Simulation summary

Task: estimate the r²SCAN+rVV10 result for the ligand transfer F* + SiCl3(CH3) → Cl* + SiFCl2(CH3), which hands Cl to the added Al atom (originally bonded to 5 F) on α-AlF3 (01-12) surface with one additional AlF3 unit on it (1.92 nm² supercell).
Answer: Cl-Al distance at the transition state (a bond that the reaction forms) 2.31 Å, Si-F distance at the transition state (a bond that the reaction forms) 1.86 Å, Si-Cl distance at the transition state (a bond that the reaction breaks) 2.35 Å, F-Al distance at the transition state (a bond that the reaction breaks) 1.81 Å and lower bound on the transition state's imaginary frequency 43 cm-1

Task: estimate the r²SCAN+rVV10 result for the reaction HfCl3* → HfCl2* + Cl* (further dissociation; following HfCl4 → HfCl3* + Cl*; the grafted Hf is bonded to three O of the surface) on clean (0001) facet of α-phase Al2O3 (1.37 nm² supercell).
Answer: Cl-Al distance at the transition state (a bond that the reaction forms) 2.66 Å, Hf-Cl distance at the transition state (a bond that the reaction breaks) 4.10 Å and lower bound on the transition state's imaginary frequency 144 cm-1